First-principles data

r2SCAN+D3(BJ) predicts that Ti2Na2RbCsO6 (Amm2, No. 38) (+2.4% axial strain in the [100] direction) has a cell volume per atom of 15.3 Å³ per atom.

HSE06 gives AlIn3As3Sb (Pmm2, No. 25) (under 1 GPa) a length of lattice vector a of 4.292 Å, a b lattice parameter of 8.612 Å, a cell length c of 6.043 Å, a D_calc of 5.338 g/cm3, a mean nearest-neighbour (NN) spacing of 2.574 Å and a shortest center-to-vertex distance in the As coordination polyhedron of 2.472 Å.

Experiment gives Mg2GeO4 (Fd-3m) a refractive index of 1.768 (spinel, at 589 nm). r2SCAN+D3(BJ)-ATM predicts that spinel Mg2GeO4 has an average high-frequency dielectric constant of 3.162, an orientationally averaged refractive index in the long-wavelength limit of 1.778 and an optical birefringence (extraordinary minus ordinary) of 0.000.

PBEsol gives TaZr2CN (C2, No. 5) (keeping the Zr2VCN lattice) an electronic density of states near the Fermi level (within about 0.2 eV) of 0.332 states/eV per atom.

HSE06 gives Mg3Zn2S3Se2 (R3m) (at 1 GPa) a calculated VBM–CBM gap of 3.20 eV.

HSE06 gives Al5As2P3 (R3m, No. 160) a calculated E_g (direct) of 3.030 eV.

HSE06 predicts that Ru2Ge3 (P-4c2) (at 12 GPa) (remark: without LO-TO splitting) has a highest-frequency Γ mode without LO–TO splitting of 373 1/cm.

LDA gives BiIn2LaTe4 (P2/m, No. 10) a lowest zone-center optical phonon frequency (negative if imaginary) of 18.12 1/cm.